Ba2 O6 Pb1 Th1 in P21/c | r2SCAN | distance to the next valence band 0.00 eV
C10H8CaCuO11 in C2/c | r2SCAN+rVV10 | other spins edge below the valence band top 0.06 eV | other spins edge above the conduction band bottom 1.21 eV
In1 La1 Pd2 in P63/mmc | r2SCAN | wavelength (dip in reflectance) 550 nm | reflectance (dip in reflectance) 32 %
Na1 S2 Zr1 in R-3m | r2SCAN | field gradient Vzz (Na) -0.35 ×10²¹ V/m² | field gradient's asymmetry (Na) 0.00 | quadrupole coupling size (Na) 0.872 MHz | highest NQR line (Na) 0.436 MHz | field gradient Vzz (Zr) -2.22 ×10²¹ V/m² | field gradient's asymmetry (Zr) 0.00
Pb3TiO6 in Cmc21 | GW (G0W0 from r2SCAN) | theoretical least direct gap 2.43 eV | quasiparticle weight at valence top 0.75 | quasiparticle weight at conduction bottom 0.77 | theoretical band gap with spin-orbit coupling 2.19 eV | theoretical least direct gap with spin-orbit coupling 2.40 eV
Ca2 Ge1 Zn3 in Pmc21 | r2SCAN | electrons per atom (filled shells, Zn 3d) 10 | band centre from the Fermi level (filled shells, Zn 3d) -7.49 eV | electrons per atom (filled shells, Ge 4s) 1.7 | band centre from the Fermi level (filled shells, Ge 4s) -8.56 eV | electrons per atom (filled shells, Ge 4p) 4.3 | band centre from the Fermi level (filled shells, Ge 4p) -2.46 eV
C15H12ClN3O in P-1 | r2SCAN+rVV10 | quadrupole coupling size (Cl) 68.1 MHz | highest NQR line (Cl) 34.1 MHz
SrTiO3 (strontium titanate) in P4mm | r2SCAN | mean Bader basin volume (Sr) 15.5 Å³ | mean Bader basin volume (Ti) 6.7 Å³ | mean Bader basin volume (O) 12.5 Å³
P1 Sb2 Ti6 in P-62m | r2SCAN | resistivity times mean free path along worst axis 29.8 ×10⁻¹⁶ Ω m²
Ti5Pd6Al in Immm | r2SCAN | plasma frequency 2.99 eV | rms Fermi velocity 2.59 ×10⁵ m/s | resistivity times mean free path 16.5 ×10⁻¹⁶ Ω m² | lowest plasma frequency 2.60 eV | highest plasma frequency 3.25 eV | resistivity times mean free path along best axis 14.0 ×10⁻¹⁶ Ω m²
C1 Ge1 Ta1 V1 in P63mc | r2SCAN | reflectance (450 nm) 52 % | reflectance (550 nm) 49 % | reflectance (633 nm) 46 % | reflectance (650 nm) 47 %
Cu2Mg3(PO4)3 in C2/c | r2SCAN | magnetic moment 0.00 μB/atom